Q: What does r2SCAN+D3(BJ) give for a neutral copper vacancy defect (VCu) in monoclinic SrCuInSe3 (space group P21/m, No. 11) (24-atom cell) (remark: doubtful)?
A: The total spin moment m_s of the cell is 0.333 Bohr magnetons and the largest local magnetic moment (spin contribution) is 0.051 Bohr magnetons.

Q: What does PBEsol give for MgCd2 (space group Fmmm)?
A: The electronic density of states near the Fermi level (within about 0.4 eV) is 0.358 states/eV per atom.

Task: estimate the PBEsol result for tetragonal LaRuIrGa2 (space group I-4m2, No. 119).
Answer: computed VBM–CBM gap 0.00 eV

Task: estimate the PBEsol result for the (11-20) face of rhombohedral FeIr2Pd (space group R-3m, No. 166) (4.0 Å film).
Answer: work function φ 4.75 eV